Calculated properties

* AlH2Br* on Mo(110): RPBE//rev-vdW-DF2 (remark: the same calculation in rev-vdW-DF2 missed its lab check; some starts fell apart, so it may be short-lived) ΔE_ads (negative for stable adsorption) -2.59 eV, formation energy (reference species: Al(s), HBr(g), H2(g)) -2.80 eV
* atomic F adsorbed on α-cristobalite SiO2(101) with 4.9 Cl per nm², θ = 0.61 nm⁻²: ωB97M-V//r2SCAN+rVV10 (remark: not checked against measurements; at best metastable, as a reacted form is lower in r2SCAN+rVV10) binding energy to the surface (negative if bound) -0.35 eV, ΔE_ads relative to ½ F2(g) 0.47 eV